Simulation summary

the gas-phase dissociative electron attachment e⁻ + nOctSH → CH3CH2CH2CH2CH2CH2CH2⁻ + CH2SH, parent molecule: 1-octanethiol | r2SCAN-D4//ωB97X-D3(BJ) (remark: not checked against measurements) | thermochemical threshold energy at 0 K 3.23 eV
the gas-phase ion-pair formation e⁻ + 4-ClC6H4NH2 → C6H6N⁺ (SMILES Nc1cc[c]cc1) + Cl⁻ + e⁻, parent molecule: 4-chloroaniline | r2SCAN-D4//ωB97X-D3(BJ) (remark: not checked against measurements) | thermochemical threshold energy at 0 K 7.96 eV
gas-phase dissociative ionization e⁻ + WO2(OMe) → WO2 + OCH3⁺ (rearranged) + 2 e⁻ | ωB97M-V//ωB97X-D3(BJ) (remark: not checked against measurements; spin-contaminated) | thermochemical threshold energy at 0 K 12.03 eV
electron-induced dipolar dissociation of gaseous SiHI2 into I⁻ and SiHI⁺ | r2SCAN-D4//ωB97X-D3(BJ) (remark: not checked against measurements) | thermochemical threshold energy at 0 K 7.75 eV
the gas-phase dissociative electron attachment e⁻ + CoOI2 → CoI2⁻ + O | B2GP-PLYP-D3(BJ)//ωB97X-D3(BJ) (remark: not checked against measurements; a ground state's spin is unsure) | thermochemical threshold energy at 0 K -1.01 eV
gas-phase ion-pair formation e⁻ + Al(tBu)3 → Al(tBu)2⁻ + tBu⁺ + e⁻ | r2SCAN-D4//ωB97X-D3(BJ) (remark: not checked against measurements) | thermochemical threshold energy at 0 K 8.25 eV
gas-phase dissociative ionization e⁻ + GaMe2Cl → GaMe2⁺ + Cl + 2 e⁻ | ωB97M-V//ωB97X-D3(BJ) (remark: not checked against measurements) | thermochemical threshold energy at 0 K 10.60 eV
gas-phase electron-impact dissociative ionization e + InCl(OH2) → In(OH2)⁺ + Cl + 2e | B2GP-PLYP-D3(BJ)//ωB97X-D3(BJ) (remark: not checked against measurements) | thermochemical threshold energy at 0 K 9.60 eV
gas-phase dissociative electron attachment e⁻ + Me2S2 → CH3SSCH2 + H⁻, parent molecule: dimethyl disulfide | ωB97M-V//ωB97X-D3(BJ) (remark: not checked against measurements) | thermochemical threshold energy at 0 K 3.27 eV
gas-phase dissociative electron attachment e⁻ + CHCl=CHCl → CHClCCl + H⁻, parent molecule: (Z)-1,2-dichloroethylene | ωB97M-V//ωB97X-D3(BJ) (remark: not checked against measurements) | thermochemical threshold energy at 0 K 3.91 eV
gas-phase electron-impact dissociative ionization e + W(CO)3(NH3) → W(CO)2(NH3)⁺ + CO + 2e | r2SCAN-D4//ωB97X-D3(BJ) (remark: not checked against measurements) | thermochemical threshold energy at 0 K 9.76 eV
polar dissociation of gaseous Zr(SiH3)4 under electron impact (positive ion: rearranged Zr(SiH3)3⁺, negative ion: SiH3⁻) | CCSD(T)//ωB97X-D3(BJ) (remark: not checked against measurements) | thermochemical threshold energy at 0 K 6.70 eV